Calculated properties

Task: estimate the r2SCAN meta-GGA result for one P atom captured by the Ni monovacancy in Ni3Si (trinickel silicide) (Pm-3m, #221) (P coordinated by 11 Ni and 1 Si, one Si displaced from its lattice site onto the Ni sublattice).
Answer: P LVM energy (lowest of 3 modes, fixed host) 23 meV, P LVM energy (middle of 3 modes, fixed host) 30 meV and highest vibrational mode energy ħω of P (host atoms fixed) 33 meV

Q: What does r2SCAN meta-GGA give for P trapped at a vacancy of W in WC (P-6m2) (P next to 3 C and 1 W)?
A: The P LVM energy (lowest of 3 modes, fixed host) is 26 meV, the P LVM energy (middle of 3 modes, fixed host) is 26 meV and the highest vibrational mode energy ħω of P (host atoms fixed) is 45 meV.